| Compound | Symmetry | Functional | Result |
|---|---|---|---|
| AuAg3Pd2Cr2 | Fmmm | DFT-r2SCAN | V/N 16.2 Å3/atom |
| Ta2NbMoS8 | Pmm2 | r²SCAN+rVV10 | density of electronic states g(E) within roughly 0.4 eV on either side of the Fermi level 0.514 states/eV per atom |